Simulation summary

clean Si(100)-p(2×2) surface with asymmetric dimers, Si atom (bonded to 2 H and 2 N) of intact adsorbed SiH2(NHtBu)2, areal coverage of 0.42 per square nanometer; PBEsol ΔSCF on r2SCAN+rVV10 geometries (remark: its lab check passed, but had no case like this; at best metastable, as a reacted form is lower); Si 2p3/2 binding energy (referenced to the vacuum level of the adsorbate-free surface, calibrated to one measured line): 106.30 eV; Si 2p3/2 binding energy shift relative to the substrate peak: 1.96 eV
beta-Si₃N₄ (0001) (clean surface), surface Si atom (bonded to 3 N, and to Cl of the adsorbate; 0.2 Å below the adsorbate-free surface's top heavy atom; one of 2 alike) beside reacted Si2Cl6 (split into Cl4Si2 (on N and Si) and 2 × Cl (on Si)), areal coverage of 0.67 per square nanometer; HSE06 ΔSCF on r2SCAN+rVV10 geometries (remark: its lab check passed, but had no case like this; the surface is metastable, as it has a lower form; other products may be lower); Si 2p3/2 binding energy (referenced to the vacuum level of the adsorbate-free surface, calibrated to one measured line): 107.71 eV; Si 2p3/2 binding energy shift relative to the substrate peak: 0.90 eV